| compound | space group | theory | highest polar longitudinal frequency [cm-1] |
|---|---|---|---|
| YRhO3 | Pnma | r²SCAN | 655 |
| IrMnZnO6 | #163 | r2SCAN+U and HSE06 | 706 |
| Ta2InBiO8 | #2 | r²SCAN | 854 |
| Mo2ScTlO8 | #164 | r²SCAN | 972 |
| Al2Sr3N4 | #15 | r²SCAN | 741 |
| SnBiSbO6 | #163 | r²SCAN | 671 |
| IrTaGe | #216 | r²SCAN | 246 |
| swedenborgite Be4NaSbO7 | - | r²SCAN | 1005 |